Compound	Symmetry	Functional	Debye mean of the sound speeds [km/s]	Highest sound speed in any direction [km/s]	Lowest sound speed in any direction [km/s]	Acoustic impedance of a polycrystal [MRayl]	Least lattice thermal conductivity at 300 K by Cahill's model [W/(m K)]
Ge<sub>3</sub>SiO<sub>8</sub>	No. 65	r2SCAN meta-GGA	5.82	10.39	3.78	53.1	1.69
B<sub>5</sub>C<sub>2</sub>	No. 14	r2SCAN meta-GGA	10.68	16.31	8.49	39.7	1.83
ScAlO<sub>3</sub> perovskite	-	r2SCAN meta-GGA	6.13	10.42	4.99	41.6	1.68